Simulation summary

- B20 ruthenium monosilicide, under biaxial strain of +2.4% in the (001) plane: PBEsol volume 13.2 Å3/atom
- PbSi5N8 (Pm): AM05 theoretical bandgap energy 1.62 eV